1. ZnSc6S4 (Cmcm): DFT-r2SCAN line resistivity at 8 nm linewidth and 300 K (square cross-section, r2SCAN with any spin-orbit coupling correction) 84.4 uOhm cm, r2SCAN Drude scattering time τ of electrons at room temperature, including any SOC correction 9.5 fs, electrical resistivity due to phonon scattering at 77 K in the Ziman approximation, using r2SCAN with any correction for spin-orbit interaction 10.58 uOhm cm, unscreened free-carrier plasma energy (r2SCAN meta-GGA, any SOC correction included) 2.55 eV, phonon-limited (1/ρ)(dρ/dT) at room temperature 0.375 % per K, resistivity anisotropy ρ_max/ρ_min (r2SCAN, with any spin-orbit correction) 1.64
2. Sc5SiS4 (I4/m): DFT-r2SCAN line resistivity at 8 nm linewidth and 300 K (square cross-section, r2SCAN with any spin-orbit coupling correction) 29.9 uOhm cm, r2SCAN Drude scattering time τ of electrons at room temperature, including any SOC correction 9.6 fs, electrical resistivity due to phonon scattering at 77 K in the Ziman approximation, using r2SCAN with any correction for spin-orbit interaction 2.40 uOhm cm, unscreened free-carrier plasma energy (r2SCAN meta-GGA, any SOC correction included) 4.79 eV, phonon-limited (1/ρ)(dρ/dT) at room temperature 0.386 % per K, resistivity anisotropy ρ_max/ρ_min (r2SCAN, with any spin-orbit correction) 1.21
3. Tb2Rh2Ge (C2/c): DFT-r2SCAN line resistivity at 8 nm linewidth and 300 K (square cross-section, r2SCAN with any spin-orbit coupling correction) 83.2 uOhm cm, r2SCAN Drude scattering time τ of electrons at room temperature, including any SOC correction 5.4 fs, electrical resistivity due to phonon scattering at 77 K in the Ziman approximation, using r2SCAN with any correction for spin-orbit interaction 20.05 uOhm cm, unscreened free-carrier plasma energy (r2SCAN meta-GGA, any SOC correction included) 3.02 eV, d ln ρ_e-ph/dT at room temperature (r2SCAN, SOC-corrected where applicable) 0.346 % per K, ratio of the resistivity along the least conductive direction to that along the most conductive 2.63
4. RbSc3Se4 (P63/mmc): DFT-r2SCAN line resistivity at 8 nm linewidth and 300 K (square cross-section, r2SCAN with any spin-orbit coupling correction) 116.9 uOhm cm, r2SCAN Drude scattering time τ of electrons at room temperature, including any SOC correction 4.9 fs, electrical resistivity due to phonon scattering at 77 K in the Ziman approximation, using r2SCAN with any correction for spin-orbit interaction 25.12 uOhm cm, unscreened free-carrier plasma energy (r2SCAN meta-GGA, any SOC correction included) 2.66 eV, d ln ρ_e-ph/dT at room temperature (r2SCAN, SOC-corrected where applicable) 0.353 % per K, ratio of the resistivity along the least conductive direction to that along the most conductive 6.96